With PET-MAD-S 1.6 (machine-learned potential), we obtain for Rb2PoI6 (space group I4/m) a volume of 45.5 Å³ per atom.
Calculations on TiTa<sub>4</sub> (space group R-3m) with LDA yield a volume of 17.0 Å³ per atom.
Calculations on Fr<sub>4</sub>Na<sub>4</sub>TeSe<sub>3</sub> (space group I4mm) with PBEsol yield a formation energy per atom of -1.03 eV/atom.
Calculations on CaZnGa<sub>6</sub> (space group P4/mmm) with WC yield a near-Fermi-level density of states (DOS, window half-width ≈ 0.2 eV) of 0.331 states/eV per atom.